Simulation summary

crystal & space group & functional & remark & harmonic average of the effective mass of holes over crystal directions [m_0] \\
\hline
NaBaSrO6I & F-43m & MN12-L & doubtful & 1.620 \\